Computed values

HISS predicts that vanadium on the gallium site in monoclinic gallium(III) oxide (Ga site surrounded by 6 O atoms averaging 2.00 Å away, m_tot(q = +1) = 1 μB, m_tot(q = 0) = 2 μB) has a generalized coordinate change ΔQ, charge states +1/0 of 1.46 amu^½ Å and a ΔR_max between charge states +1 and 0 of 0.13 Å.
HSE06 predicts that an oxygen monovacancy adjacent to magnesium on the silicon site in alpha-quartz silica (#154) (N↑ − N↓ equivalent to 0 μB at q = 0 and 1 μB at q = -1, higher-lying local minimum at q = 0) (remark: it has rearranged away from the named sites) has a generalized coordinate change ΔQ, charge states 0/-1 of 5.67 amu^½ Å and a ΔR_max between charge states 0 and -1 of 0.83 Å.
HSE06 gives a nitrogen monovacancy adjacent to boron on the aluminum site in w-aluminum nitride (M_tot = 1 μ_B at q = 0, M_tot = 0 μ_B at q = -1) a generalized coordinate change ΔQ, charge states 0/-1 of 4.62 amu^½ Å and a ΔR_max between charge states 0 and -1 of 0.96 Å.
DD-r2SCAN predicts that boron on the gallium site adjacent to arsenic on the nitrogen site in wurtzite gallium nitride (#186) (M_tot = 0 μ_B at q = +2, M_tot = 1 μ_B at q = +1) has a generalized coordinate change ΔQ, charge states +2/+1 of 4.85 amu^½ Å and a ΔR_max between charge states +2 and +1 of 0.61 Å.